{"formula": "extra H atom at an interstitial site near the amorphous HfO2/amorphous Al2O3 interface", "case": "on the a-Al2O3 side, 4.6 Å from interface 2, bonds: 1 O at charge +1, 2 Al at charge -1", "xc": "hybrid DFT (HSE06)", "remark": "one site in one model; a metastable level; this method missed its lab check; includes rebonding", "vertical charge transition level above the VBM of amorphous HfO2 (charge 0 → +1) [eV]": 0.61, "Franck-Condon shift in the final state of the 0 → +1 charge transition [eV]": 4.69, "mass-weighted atomic displacement on charge capture or emission, ΔQ (+1/0) [amu^½ Å]": 7.4}
{"formula": "Hf-site Ti near the a-HfO2/a-SiO2 interface", "case": "a-HfO2 side, 0.4 Å from interface 2, site with 7 O nearest neighbors", "xc": "hybrid DFT (HSE06)", "remark": "one site in one model; not converged with the cell's size; this method missed its lab check; includes rebonding", "vertical charge transition level above the VBM of amorphous HfO2 (charge 0 → -1) [eV]": 4.81, "Franck-Condon shift in the final state of the 0 → -1 charge transition [eV]": 1.61, "vertical charge transition level above the VBM of amorphous HfO2 (charge -1 → 0) [eV]": 1.59, "Franck-Condon shift in the final state of the -1 → 0 charge transition [eV]": 1.61, "mass-weighted atomic displacement on charge capture or emission, ΔQ (0/-1) [amu^½ Å]": 17.5}